When an O atom (in HO2; bonded to O, and to S of the surface) of reacted O3 (split into HO2 (with H from the slab, on S) and HOS (with SH from the slab, on Zn)) on zinc-blende ZnS(110), with one H2S for each top Zn, a third of them split into SH and H (coverage 0.82 per nm²) is calculated with r2SCAN+rVV10 (remark: the surface is metastable, as it has a lower form; other products may be lower), the bond length O-O is 1.46 Å, the bond length O-S (to the surface) is 1.60 Å and the height above the adsorbate-free surface's top heavy atom is 1.8 Å.
We ran r2SCAN+rVV10//rev-vdW-DF2 on CH2CHCHCH2 adsorbed on Si-terminated hexagonal MoSi2(10-11) (remark: the same calculation in rev-vdW-DF2 missed its lab check on binding energies) and found that its harmonic free energy of adsorption at 10 Pa (200 °C) is -0.37 eV, its harmonic free energy of adsorption at 10 Pa (300 °C) is -0.09 eV and its harmonic free energy of adsorption at 10 Pa (400 °C) is 0.19 eV.
We ran TASK on near-interface N_O plus H in an a-SiO2/a-InGaZnO4 stack (6.5 Å into the amorphous InGaZnO4 from interface 1) (remark: one site in one model; shallow levels aren't counted; the passivant doesn't stay bonded at the defect; includes a wider rearrangement of the stack; a more oxidized form may be more stable) and found that its stable charge with the Fermi level at the VBM of amorphous InGaZnO4 is 6 e and its stable charge with the Fermi level at the CBM of amorphous InGaZnO4 is 0.00 e.
We ran r2SCAN+rVV10//rev-vdW-DF2 on the reaction Ru(acac)3* → Ru(CH3C(O)CC(CH3)O)(acac)2* + H* on Al-terminated RuAl(100) precovered with 1.9 CH3CH(CH2)CH3 per nm² (1.61 nm² cell, acac: acetylacetonate) (remark: the same calculation in rev-vdW-DF2 missed its lab check on clean surfaces' barriers; any barrier to entering the layer is left out) and found that its energy of the transition state relative to the gas-phase reactant is -1.26 eV.